monoclinic ordered Ga0.5Al0.5N (Cm, no. 8), neutral N vacancy (site 3 of 6), 24-atom simulation cell by GGA-PBEsol → average outward breathing displacement of the defect's nearest neighbours -0.034 Å, maximum host-atom displacement 0.113 Å
trigonal titanium molybdenum nitride TiMoN (P3m1, no. 156) by PET-OMat-S (machine-learned potential) → bulk elastic modulus 224 GPa
beta-AlGaO3, (100) slab, 11.9 Å thick layer by GGA-PBEsol → electron affinity 4.15 eV
P (elemental phosphorus), substitutional Sb impurity in a sheet, 5.56% Sb-doped by GGA-PBEsol (remark: doubtful) → IP 6.00 eV